rev-vdW-DF2 gives Cd₂O₄S [#13] a me* of 0.35 m0.
r2SCAN predicts that Ac₂ClNO [#156] has a bulk modulus K of 64 GPa.
LDA+U gives manganese nickel oxide (Mn₂NiO₈) [#147] (up-up-down magnetic order) a max. atomic spin moment ms of 1.526 μB and a total energy relative to the ferromagnetically initialised calculation of 3.010 meV per Ni atom.
r2SCAN gives PtPdSi2 [P21/m] a min. Pd–1NN distance of 2.425 Å and a distance from palladium to the furthest atom in its first coordination sphere of 2.904 Å.
HSE06 predicts that vanadium iron gallium carbide (VFeGaC) [#164] has a density of states N(E) averaged over approximately EF ± 0.2 eV of 0.297 states/eV per atom, a DOS spin polarization near EF of 15.42 % and a max. atomic spin moment ms of 2.224 μB.
HSE06 gives intermetallic Mn₅Fe [#8] ((100) plane strained biaxially by +1.6%) a calculated bandgap of 0.00 eV.
r2SCAN predicts that tantalum silicide (Ta₂Si₃) [#12] has a cell volume per atom of 15.0 Å^3/atom.
PET-OMat-S (machine-learned potential) predicts that Ir2RhSe8 [P-1] has a cell volume per atom of 20.1 Å^3/atom.
r2SCAN predicts that intermetallic Ag₃Rh₃Ir₆Al₄ [#8] (in the Ag₃Rh₃Co₆Al₄ lattice) has a calculated bandgap of 0.00 eV.
MACE-MPA-0 (machine-learned potential) predicts that B₂Nb₄SeSn [#187] has a cell volume per atom of 15.7 Å^3/atom.
GW (G₀W₀@HSE06) gives Ca2Ga2O5 [Ima2] (+2% biaxial strain in the (001) plane, other dimensions held) a calculated bandgap of 4.41 eV.
PET-OMAD-S (machine-learned potential) gives Ti2VMo2 [R-3m] (at 2 GPa) a cell volume per atom of 14.7 Å^3/atom.
SevenNet-0 (machine-learned potential) predicts that BiIn₅P₂Sb₂ [#160] has an isotropic shear modulus μ (Hill approximation) of 11.55 GPa, a VRH-averaged elastic modulus E of 31.36 GPa, an elastic stiffness coefficient c11 of 49.56 GPa, an elastic stiffness coefficient c12 of 28.65 GPa, an elastic stiffness coefficient c13 of 28.81 GPa and an elastic stiffness coefficient c33 of 61.45 GPa.
SevenNet-0 (machine-learned potential) gives Ag₂O₄SiZn [#82] (remark: without LO-TO splitting) an ω_max(Γ) of 819 cm⁻¹.
PBEsol gives rubidium niobium oxide (Rb₃NbO₄) [#121] (under biaxial strain of +4.5% in the (100) plane, other dimensions fixed) an E(ε) − E(0) of 17.73 meV per atom and a mean in-plane normal stress in the tension-positive convention of 2.463 GPa.
EAM (force field) gives intermetallic FePtAl₂ [#123] a wavenumber of the lowest-lying optical phonon at the Brillouin zone centre (negative if imaginary) of 108.1 cm⁻¹.